crystal & functional & remark & result \\
\hline
amorphous Ta50Bi45Ti5 oxide & r²SCAN+rVV10 & a learned potential made the glass & mass density 8.072 g cm⁻³; Young's modulus E 69.3 GPa; mean coordination of the cations 5.72; bond length (mean) 2.125 Å; formation energy -2.44 eV per atom \\
amorphous Sb22Ge15Te50Se13 & r²SCAN+rVV10 & a learned potential made the glass & mass density 5.548 g cm⁻³; Young's modulus E 21.8 GPa; CN_avg 2.67; bond length (mean) 2.748 Å; formation energy -0.0249 eV per atom \\
amorphous 27.4Ta$_2$O$_5$–36.9TiO$_2$–29.3HfO$_2$–6.4ZrO$_2$ (mol%) & r²SCAN+rVV10 & a learned potential made the glass & mass density 7.020 g cm⁻³; Young's modulus E 105 GPa; mean coordination of the cations 5.81; bond length (mean) 2.002 Å; formation energy -3.28 eV per atom \\
amorphous 61SnO$_2$–27ZnO–12HfO$_2$ (mol%) & r²SCAN+rVV10 & a learned potential made the glass & mass density 6.796 g cm⁻³; Young's modulus E 119 GPa; mean coordination of the cations 5.59; bond length (mean) 2.060 Å; formation energy -1.96 eV per atom \\
amorphous Ta50La28Nb22 oxide & r²SCAN+rVV10 & a learned potential made the glass & mass density 6.718 g cm⁻³; Young's modulus E 85.7 GPa; mean coordination of the cations 6.31; bond length (mean) 2.160 Å; formation energy -3.22 eV per atom \\
amorphous 56ZnO–24GeO$_2$–20WO$_3$ (mol%) & r²SCAN+rVV10 & a learned potential made the glass & mass density 5.607 g cm⁻³; Young's modulus E 65.2 GPa; mean coordination of the cations 4.49; bond length (mean) 1.904 Å; formation energy -1.83 eV per atom \\
amorphous Ge$_{32}$Ga$_{16}$Se$_{52}$ & r²SCAN+rVV10 & a learned potential made the glass & mass density 4.787 g cm⁻³; Young's modulus E 34.0 GPa; CN_avg 3.12; bond length (mean) 2.489 Å; formation energy -0.292 eV per atom \\
amorphous Ge$_{28}$S$_{50}$Te$_{22}$ & r²SCAN+rVV10 & a learned potential made the glass & mass density 3.556 g cm⁻³; Young's modulus E 16.7 GPa; CN_avg 2.56; bond length (mean) 2.340 Å; formation energy -0.197 eV per atom \\
amorphous 26.8Ta$_2$O$_5$–42.3TiO$_2$–14.1Bi$_2$O$_3$–16.9ZrO$_2$ (mol%) & r²SCAN+rVV10 & a learned potential made the glass & mass density 6.781 g cm⁻³; Young's modulus E 101 GPa; mean coordination of the cations 5.88; bond length (mean) 2.063 Å; formation energy -2.94 eV per atom \\
amorphous Ge$_{39}$Si$_{11}$S$_{50}$ & r²SCAN+rVV10 & a learned potential made the glass & mass density 3.222 g cm⁻³; Young's modulus E 31.1 GPa; CN_avg 2.97; bond length (mean) 2.317 Å; formation energy -0.282 eV per atom \\
amorphous Co$_{80}$B$_{12}$Al$_8$ & DFT-r2SCAN & a learned potential made the glass & mass density 8.043 g cm⁻³; CN_avg 12.3; bond length (mean) 2.454 Å; formation energy 0.0146 eV per atom \\
amorphous W$_{30}$Ni$_{25}$P$_{25}$Ta$_{20}$ & DFT-r2SCAN & a learned potential made the glass & mass density 13.27 g cm⁻³; CN_avg 11.5; bond length (mean) 2.699 Å; formation energy -0.218 eV per atom \\
amorphous Sb$_{40}$S$_{37}$Se$_{23}$ & r²SCAN+rVV10 & a learned potential made the glass & mass density 4.501 g cm⁻³; Young's modulus E 18.5 GPa; CN_avg 2.48; bond length (mean) 2.552 Å; formation energy -0.210 eV per atom \\
amorphous As$_{10}$Se$_{50}$Te$_{40}$ & r²SCAN+rVV10 & a learned potential made the glass & mass density 4.977 g cm⁻³; Young's modulus E 15.9 GPa; CN_avg 2.23; bond length (mean) 2.569 Å; formation energy 0.0749 eV per atom \\
amorphous Ca$_{68}$Zr$_{20}$Fe$_{12}$ & DFT-r2SCAN & a learned potential made the glass & mass density 2.451 g cm⁻³; CN_avg 12.1; bond length (mean) 3.628 Å; formation energy 0.179 eV per atom \\
amorphous Co$_{40}$Fe$_{40}$B$_{10}$Hf$_{10}$ & DFT-r2SCAN & a learned potential made the glass & mass density 9.139 g cm⁻³; CN_avg 12.4; bond length (mean) 2.557 Å; formation energy -0.0202 eV per atom \\
amorphous SiO$_{0.511}$N$_{0.992}$ & r²SCAN+rVV10 & a learned potential made the glass & mass density 2.913 g cm⁻³; Young's modulus E 205 GPa; mean coordination of the cations 4.00; bond length (mean) 1.712 Å; formation energy -1.62 eV per atom \\
amorphous Ti88Al12 oxide & r²SCAN+rVV10 & a learned potential made the glass & mass density 3.825 g cm⁻³; Young's modulus E 121 GPa; mean coordination of the cations 5.51; bond length (mean) 1.931 Å; formation energy -3.28 eV per atom \\
amorphous Ni71Al29 & DFT-r2SCAN & a learned potential made the glass & mass density 7.194 g cm⁻³; CN_avg 12.1; bond length (mean) 2.515 Å; formation energy -0.294 eV per atom \\
amorphous 68.4ZnO–26.3GeO$_2$–5.3Ga$_2$O$_3$ (mol%) & r²SCAN+rVV10 & a learned potential made the glass & mass density 5.137 g cm⁻³; Young's modulus E 82.5 GPa; mean coordination of the cations 4.31; bond length (mean) 1.928 Å; formation energy -1.67 eV per atom \\
amorphous Ge$_{40}$Ga$_{25}$Se$_{30}$Te$_5$ & r²SCAN+rVV10 & a learned potential made the glass & mass density 5.058 g cm⁻³; Young's modulus E 55.3 GPa; CN_avg 3.53; bond length (mean) 2.491 Å; formation energy -0.192 eV per atom \\
amorphous Zn68Al26In6 oxide & r²SCAN+rVV10 & a learned potential made the glass & mass density 4.878 g cm⁻³; Young's modulus E 96.8 GPa; mean coordination of the cations 4.25; bond length (mean) 1.945 Å; formation energy -2.05 eV per atom \\
amorphous 69.1SiO$_2$–23.5B$_2$O$_3$–7.4GeO$_2$ (mol%) & r²SCAN+rVV10 & a learned potential made the glass & mass density 2.160 g cm⁻³; Young's modulus E 43.8 GPa; mean coordination of the cations 3.62; bond length (mean) 1.549 Å; formation energy -2.73 eV per atom \\
amorphous Sb$_{40}$Ag$_{10}$Se$_{50}$ & r²SCAN+rVV10 & a learned potential made the glass & mass density 5.675 g cm⁻³; Young's modulus E 24.6 GPa; CN_avg 3.13; bond length (mean) 2.702 Å; formation energy -0.130 eV per atom \\